First-principles data

Task: estimate the DFT (r2SCAN) result for LuZr2N2 (R-3m).
Answer: largest local moment 0.05 μ_B, saturation magnetization 0.06 T, absolute value of the spin polarization at E_F 39 % and energy gain of the FM state over the most stable alternative spin configuration 3 meV per magnetic atom